First-principles data

bare (111) face of copper, reaction [C4H9S]* + Hf(NEtMe)4 → NEtMe* + [C4H9S]Hf(NEtMe)3* (Hf(NEtMe)4 = tetrakis(ethylmethylamido)hafnium) at a full inhibitor layer of butanethiol (bound by BuSH → C4H9S* + ½ H2; 6.1 per nm²), less one molecule per cell,, 1.48 nm² supercell by rev-vdW-DF2//r2SCAN+rVV10 (remark: not checked against measurements; a product has no bond to the surface, and might desorb; a surface atom is drawn up, over an unknown barrier; the separated products may be too high) => ΔE_rxn (separated reactants → separated products) 3.39 eV